Calculated properties

formula; space group; case; theory; remark; E_vac − E_VBM [eV]
KCd2Zn2As3; R-3m; (11-20) surface, 10.5 Å film; DFT-PBEsol; -; 3.92
Cs2Y2S3Te; P3m1; (11-20) face, thickness t = 8.3 Å; DFT-HSE06; -; 4.30
MgCd2S3; Immm; (0 0 1) face, thickness t = 11.3 Å; DFT-r2SCAN; -; 5.55
FeP4; -; (110)-oriented film, ≈9 Å thick, P → Sb substitution at the outermost P sites; DFT-HSE06; -; 4.98
Bi3InSb2Te9; Cm; 2D sheet, thickness of 2 layers; HSEsol+SOC; doubtful; 5.35
Rb2PdO2; Immm; (010) surface, 6.1 Å film; DFT-HSE06; -; 1.69
Zn3SeTe2; Cc; (0 1 0) face, thickness t = 18.8 Å; DFT-HSE06; -; 5.80
YAl3O6; -; (100) film, about 10 Å thick (on the ordered crystal's own axes), with Lu for the outermost Al; MS1; -; 2.01
Cs2Ga2As2O; -; (110) film, about 8 Å thick (on the ordered crystal's own axes), with Tl for the outermost Cs; HISS; -; 5.10
RbSnCl3; Amm2; (0 1 0) face, thickness t = 7.6 Å; DFT-PBEsol; doubtful: the cells may differ in a second way, such as a distortion that only some of them made, so their differences needn't come from the stated change; 5.72
Ca2CdI6; P-31m; 2D sheet, thickness of 2 layers; TASK; -; 7.19
Ca2SnO4; Pbam; (100) surface, 11.5 Å film; r²SCAN+rVV10; -; 5.82
BiInO3; Pnma; (0 0 1) face, thickness t = 11.2 Å; DFT-r2SCAN; -; 5.23
BaVAsO6; P312; (11-20) face, thickness t = 7.5 Å; DFT-PBEsol; -; 7.08
SnTe2; Pa-3; (1 1 0) face, thickness t = 7.9 Å; vdW-DF3-opt2; doubtful: the cells may differ in a second way, such as a distortion that only some of them made, so their differences needn't come from the stated change; 4.58
SrYAuSe3; P21/m; (010) surface, 8.2 Å film; r²SCAN+D3(BJ); -; 5.81
CsZnInCl6; P312; (11-20) face, thickness t = 12.9 Å; HSEsol; -; 8.29
Cu2GeS2Te; Imm2; (1 0 0) face, thickness t = 7.8 Å; DFT-HSE06; -; 5.60
TeSe; P212121; (010) surface, 6.6 Å film; DFT-PBEsol; -; 4.72
SrSnS2; Cm; (0 1 0) face, thickness t = 5.9 Å; DFT-r2SCAN; -; 3.99
YGaSe2; R-3m; (11-20) surface, 8.1 Å film; DFT-PBEsol; -; 4.01
Hf2SSe3; -; 2D sheet; HSE12; -; 6.49
MgCd2Hg2Se5; I-4m2; (1 0 0) face, thickness t = 6.5 Å; DFT-r2SCAN; -; 5.61
Rb2TeAt6; I4/m; (1 0 1) face, thickness t = 20.2 Å; MS1; -; 5.52
La2PAs; R-3m; (11-20) face, thickness t = 8.5 Å; vdW-DF-C09; -; 3.26
Sc2Ag2SnS6; C2/m; (0 1 0) face, thickness t = 11.2 Å; HSEsol; -; 5.95
FrAt; Pm-3m; (1 1 0) face, thickness t = 13.2 Å; DFT-HSE06; -; 5.30
Ca2NbN3; C2/c; (0 0 1) face, thickness t = 10.5 Å; DFT-HSE06; -; 4.11
scheelite-type ScVO4; -; (0 0 1) face, thickness t = 13.2 Å; DFT-HSE06; -; 8.92
GaAl2B2N5; Imm2; (0 1 0) face, thickness t = 7.1 Å; mTASK; -; 3.45
InBr3; C2/m; 2D sheet, thickness of 3 layers; DFT-r2SCAN; -; 7.61
HgZn2S3; P2_1; (1 1 0) face, thickness t = 3.8 Å; DFT (LDA); -; 6.09